Computed values

[r2SCAN] tetragonal La2Pd5Ge2(001) surface (P4/mmm): work function = 2.58 eV
[r2SCAN] tetragonal Ca2Ni2H5 (P4/mmm): B_0 = 89 GPa
[r2SCAN] orthorhombic GdInO3 (Ibca): maximum local magnetic moment = 6.85 μB, saturation magnetization = 0.00 T, lowest energy among non-FM spin configurations, referenced to FM = -2 meV per magnetic atom
[r2SCAN+U] Sr7CaMn4Fe4O24 (R3m), neutral O vacancy, O-rich: E_form = 0.34 eV
[r2SCAN+U] triclinic Li4Ti2V3O10 (P-1): B_0 = 113 GPa
[RPBE] MAX-phase Zr2InN(10-10) surface: RPBE ΔE_ads(*H) = -0.57 eV, ΔE_ads(OH) at the RPBE level = -1.512 eV, E_ads(H) − E_ads(OH) (RPBE) = 0.94 eV
[r2SCAN] cubic V3Zn3N (Fd-3m): enthalpy of formation = -0.51 eV atom⁻¹
[r2SCAN+D4] trigonal ordered MoTe0.5Se1.5(10-15) surface (P3m1) (remark: may be polar): surface energy per unit area = 0.95 J/m2